| crystal | system | functional | remark | Franck–Condon level for the +2 → +1 charge change, measured up from the VBM of orthorhombic HfO2 [eV] | Franck-Condon relaxation energy in charge state +1 after the vertical transition from +2 [eV] | Franck–Condon level for the +1 → +2 charge change, measured up from the VBM of orthorhombic HfO2 [eV] | Franck-Condon relaxation energy in charge state +2 after the vertical transition from +1 [eV] | configuration-coordinate difference ΔQ between the +2 and +1 charge states [amu^½ Å] |
|---|---|---|---|---|---|---|---|---|
| V_O near the interface of orthorhombic HfO2 with its (100) face on amorphous Al2O3 | 2.1 Å on the HfO2 (orthorhombic) side of interface 2, site bonded to 3 hafnium atoms | HSE06 | one site in one model; this method missed its lab check; includes rebonding | 5.08 | 1.44 | 2.06 | 1.58 | 7.4 |